Simulation summary

amorphous mixed oxide of indium, gallium and zinc in the atomic proportions 1:1:2, O atom (neighbours Ga at 1.84 Å (which has 4 O), Zn at 1.95 Å (4 O), Zn at 1.95 Å (4 O), Zn at 2.41 Å (4 O); 2.58 Å from the defect) at an O vacancy holding one H (charge +1; as H on metal; the missing O was bonded to 1 In and 2 Zn; nearest metals Zn at 1.8 Å, Zn at 1.9 Å, In at 2.8 Å, Zn at 2.8 Å and Zn at 3.3 Å)
functional: r2SCAN
remark: not checked against measurements; a learned potential made the glass; without the cell's charged background, about 0.2 eV higher per unit of positive charge; with the core hole its sign may differ
O 1s XPS binding energy shift (initial-state approximation) referenced to the mean of all O sites in the defect-free film: 0.53 eV
initial-state chemical shift of the O 1s XPS binding energy from the same atom's defect-free value: 0.60 eV

gas-phase reaction MgCl(SH)⁻ → Mg(SH) + Cl⁻
functional: ωB97M-V//ωB97X-D3(BJ)
remark: not checked against measurements
energy change on dissociation at 0 K: 2.12 eV

[Au(C$_{2}$H$_{3}$N$_{3}$)(H$_{2}$O)]⁺(aq), linear, singlet, ligand bound by 1 ring N, protonated at ring N; ligand, in any protonation state: 1,2,4-triazole
functional: ωB97M-V/SMD//B3LYP-D4 with no outer waters
Au–N(ring) Wiberg bond index: 0.45
Wiberg bond index for Au–O(aqua): 0.28

gaseous Rh(hfac)(cod), cod: 1,5-cyclooctadiene, hfac: hexafluoroacetylacetonato
functional: PBE0-D3(BJ)
magnitude of the dipole moment: 3.61 D
highest occupied molecular orbital (HOMO) energy: -6.47 eV
calculated HOMO-LUMO separation: 4.02 eV
zero-point correction: 660.6 kJ mol⁻¹
S°_298: 608 J/(mol K)
harmonic wavenumber of the most intense infrared absorption: 1236 1/cm

α-cristobalite SiO2(101) with 4.9 single silanols per nm², etch step (*NH)(*O)2SiF + HF(g) + H2O(g) → (*NH)(*O)SiF2 + *OH + H2O(g) (HF breaking the Si-O back bond, with H2O as the proton's relay; NH in place of one of the site's O neighbours), 1.63 nm² cell
functional: rev-vdW-DF2//r2SCAN+rVV10
remark: not checked against measurements
total binding energy of the two coadsorbed reactants relative to the free molecules and surface (negative if bound): -1.19 eV
net energy change from isolated reactants to isolated products: 0.25 eV
ΔE$_{r}$ for the most favorable site identified (isolated reactants → isolated products): -0.33 eV
adsorbed product complex energy with respect to the isolated reactants: -0.42 eV

Pbcn TiO$_{2}$ (001) slab model (α-PbO$_{2}$ prototype, 2 cation layers, no substrate), indices based on a 4.5 × 5.5 × 4.9 Å unit cell, bare surfaces
functional: one-shot HSE06 on r2SCAN+rVV10 orbitals and geometries
remark: not checked against measurements; the film left that phase as it relaxed, and what it became depends on the search; the k-mesh can miss a band edge
IP (average of both sides): 7.99 eV

gas-phase dissociation HfCpF3⁺ → HfF3 + Cp⁺
functional: ωB97M-V//ωB97X-D3(BJ)
remark: not checked against measurements
energy change on dissociation at 0 K: 3.42 eV

the gas-phase dissociative electron attachment e⁻ + NbF5(AsH3) → NbF5⁻ + AsH3
functional: B2GP-PLYP-D3(BJ)//ωB97X-D3(BJ)
remark: not checked against measurements
thermodynamic threshold (T = 0 K): -1.37 eV

amorphous mixed oxide of indium, gallium and zinc in the atomic proportions 2:1:1, Zn atom (bonded to 4 O; 3.27 Å from the defect) at an O vacancy holding one H (charge -1; as H on metal; the missing O was bonded to 1 In and 2 Ga; nearest metals Ga at 1.8 Å, In at 2.1 Å, Ga at 2.7 Å, In at 3.2 Å and Zn at 3.3 Å)
functional: r2SCAN
remark: not checked against measurements; a learned potential made the glass; it may ionize in a larger cell; metals trap two of the electrons, and in HSE06 such forms are almost never as stable as charge +1; includes a lasting rearrangement of the glass; without the cell's charged background, about 0.2 eV higher per unit of positive charge; with the core hole its sign may differ
Zn 1s XPS binding energy shift (initial-state approximation) referenced to the mean of all Zn sites in the defect-free film: 0.38 eV
initial-state chemical shift of the Zn 1s XPS binding energy from the same atom's defect-free value: 0.19 eV

adsorbed NHNH on Pt(111)
functional: optB88-vdW//rev-vdW-DF2
remark: the same calculation in rev-vdW-DF2 missed its lab check on binding energies
adsorption free energy in the harmonic approximation at 200 °C and 10 Pa: -0.18 eV
adsorption free energy in the harmonic approximation at 300 °C and 10 Pa: 0.08 eV
adsorption free energy in the harmonic approximation at 400 °C and 10 Pa: 0.34 eV

aqueous etch step in which H$_{3}$PO$_{4}$ breaks the Si-N bond of Si(OH)$_{2}$-NH in silicon nitride modeled as the ring cluster Si(OH)$_{2}$NH(SiH$_{2}$NH), microsolvated by 3 extra waters, 1 mol/L etchant, associative route
functional: ωB97M-V/SMD//B3LYP-D4
remark: this method missed its lab check
electronic complexation energy (reactant complex minus separated reactants): -70.0 kJ mol⁻¹
E$_{el}$(adduct intermediate) − E$_{el}$(separated reactants): -129.8 kJ mol⁻¹
electronic energy of the second transition state (Si–N bond breaking) with respect to the isolated reactants: -122.5 kJ mol⁻¹
E$_{el}$(product complex) − E$_{el}$(separated reactants): -194.5 kJ mol⁻¹

wurtzite Al$_{0.67}$Sc$_{0.33}$N alloyed with B at 8.33% of the cation sites, fully relaxed, single Al$_{28}$Sc$_{16}$B$_{4}$N$_{48}$ SQS
functional: r2SCAN+rVV10
average Bader charge of Al: 2.49 e
average Bader charge of Sc: 1.89 e
average Bader charge of B: 2.25 e
average Bader charge of N: -2.27 e

cubic Au (gold) in Fm$\bar{3}$m, no. 225, free-standing 3.1 nm thick (100) film, 15 monolayers, 300 K, transport along [001]
functional: PBEsol + non-self-consistent spin-orbit coupling on rescaled r2SCAN geometries
remark: not checked against measurements
width-normalised ballistic conductance for a chemical potential shift of -0.2 eV: 31.8 G₀/nm
width-normalised ballistic conductance for a chemical potential shift of -0.1 eV: 32.1 G₀/nm
width-normalised ballistic conductance for a chemical potential shift of +0.1 eV: 33.6 G₀/nm
width-normalised ballistic conductance for a chemical potential shift of +0.2 eV: 34.6 G₀/nm

Al(Me-amd)(CH3)2 adsorbed on Ru(10-15), Me-amd: N,N'-dimethylacetamidinate
functional: detailed balance with unit sticking on optB88-vdW//rev-vdW-DF2
remark: the same calculation in rev-vdW-DF2 missed its lab check on binding energies; some starts fell apart, so it may be short-lived
log10 of the thermal desorption rate constant k$_{des}$ in s⁻¹ at 200 °C: -9.7
log10 of the thermal desorption rate constant k$_{des}$ in s⁻¹ at 300 °C: -4.3
log10 of the thermal desorption rate constant k$_{des}$ in s⁻¹ at 400 °C: -0.5

diamond (carbon), As$_\text{C}$ defect, atoms exchanged with reservoirs of the pure elements
functional: HSE06
remark: not checked against measurements
E$_{form}$ (E$_{F}$ at midgap): 8.27 eV
most stable charge state with the Fermi level at midgap: 1 e
energy of formation for net charge +1 with the electron chemical potential at the VBM: 5.62 eV
energy of formation for net charge 0 with the electron chemical potential at the VBM: 10.47 eV

Ga$_{2}$O$_{3}$ with an amorphous structure, one He atom, passing through a ring of 4 Ga and 4 O at one periodic cell's bottleneck, centred 1.59 Å from the nearest atom of the undisturbed structure, closest contact 2.06 Å between He of the gas and O of the glass
functional: r2SCAN+rVV10
remark: a learned potential made the glass
diffusion jump length λ: 3.2 Å
maximum host-atom displacement between the endpoints of the migration step: 0.2 Å
saddle-point energy of that single hop relative to its higher-energy endpoint (lower-precision settings): 0.82 eV
hopping barrier for that one jump from its deeper minimum, using coarser settings: 0.88 eV

FE o-phase ZrO$_{2}$ (Pca2_1) containing substitutional Y (12.5% of cations, filling adjacent bc cation planes in turn) and compensating O vacancies (3.12% of O sites), stress-free Zr$_{28}$Y$_{4}$O$_{62}$ supercell, uniform polarization switching through the Pbcm phase, oxygen passing through the cation planes
functional: r2SCAN
remark: not checked against measurements; the polar phase is strongly distorted; includes an atom's hop to another site
barrier height for polarization switching: 154.7 meV per formula unit
total energy change on polarization reversal with the dopant configuration frozen: 13.2 meV per formula unit
½ΔP on switching, c-axis component: 68.6 μC/cm2

hydroxylated m-HfO$_{2}$($\bar{1}$11) (2.3 terminal OH and 2.3 μ-OH per nm²), band of the antisymmetric Hf-O stretch of O bonded to three Hf (mixed with the skeletal bend at Hf bonded to Cl and six O; one mode per cell) at the reacting site before the step O-HfCl3* + H2O → O-HfCl2(OH)* + HCl (earlier: HfCl4 binds at O-H and loses Cl as HCl), slab model with a cell area of 1.3 nm²
functional: PBEsol
remark: such values missed their lab check in r2SCAN+rVV10
harmonic wavenumber: 654 1/cm

interstitial Sr atom in organosilicate glass (SiCOH) with CH3:Si = 1:1, charge state +2, averaged over cells
functional: r2SCAN+rVV10 on r2SCAN geometries
remark: not checked against measurements; the glass is a bond-switching model; a saddle is unconfirmed
migration energy barrier to a distance of 10 Å, referenced to the lowest site: 1.58 eV

gas-phase reaction AlMe2(NHiPr) → AlMe2 + NHiPr
functional: a collision-limit estimate on ωB97M(2)//PBE0-D3(BJ)
remark: not checked against measurements
log10 of the upper limit to the high-pressure-limit rate constant (s⁻¹) at 200 °C: -28.5
log10 of the upper limit to the high-pressure-limit rate constant (s⁻¹) at 300 °C: -20.0
log10 of the upper limit to the high-pressure-limit rate constant (s⁻¹) at 400 °C: -14.1

self-trapped holes (a peroxide at charge +2) in amorphous Ga-Zn oxide (Ga:Zn = 2:1), on atoms within a few Å of an O site at the top of the valence band, originally bonded to Zn at 1.81 Å, Zn at 1.84 Å, Zn at 1.91 Å, Fermi level at the conduction band minimum, against the perfect film
functional: r2SCAN
remark: a learned potential made the glass; not checked against measurements, and a related check on crystals missed; a single hole may be bound too weakly; one site in one model; the holes would rather be in the valence band
defect formation energy E^f[X^q] for q = +1: 1.81 eV

diamond cubic elemental silicon in Fd$\bar{3}$m, no. 227, Sb$_\text{Si}$-Cl$_\text{i}$, total magnetization (μB): 1 for q = +1, 0 for q = 0, metastable minimum for q = +1
functional: DD-r2SCAN
remark: it has rearranged away from the named sites; one charge is never the lowest (negative U); the pair isn't bound at some charges; such values missed their lab check
vertical emission energy for radiative electron capture at charge state +1: 0.55 eV
vertical absorption energy for exciting an electron from the defect at charge 0 to the conduction band: 0.86 eV
vertical emission energy for radiative hole capture at charge state 0: 0.29 eV
E$_{opt}$ (vertical), hole photoionization to the valence band from charge +1: 0.60 eV

HfSiO$_{4}$ with an amorphous structure, reaction Hf-O + H2 → Hf-H + H-O of one molecule with one Hf-O bond, at a typical 2.06 Å bond making Hf–O–Hf angles of 111° and 115°, target Hf bonded to 6 O, leaving O to 3 Hf
functional: PBE0-D3(BJ) on r2SCAN+rVV10 geometries
remark: a learned potential made the glass; the attacked bond doesn't fully break
calculated gamma-point energy gap of the simulation cell at the TS geometry: 4.95 eV
calculated zone-center band gap of the reacted supercell: 5.44 eV

the gas-phase dissociative ionization e⁻ + SiMe3(NC4H8) → SiMe3 + NC4H8⁺ (rearranged) + 2 e⁻, ligand: pyrrolidino
functional: ωB97M-V//ωB97X-D3(BJ)
remark: not checked against measurements
thermodynamic threshold (T = 0 K): 9.31 eV